First-principles data

Compound	Symmetry	System	Method	Result
InGa₅Al₂N₈	P-4m2	Si-for-N substitution (SiN) (next to 1 Al and 3 Ga), 1 out of 16	HSE06	calculated widest gap near the Fermi level 0.928 eV; calculated gap between filled and empty levels 0.928 eV; net spin moment of the cell 1 μB; largest spin moment on one atom 0.229 μB
Tl2PdHgCl6	C2/m	(010) surface, 10.2 Å film	HLE17	ionization potential 7.87 eV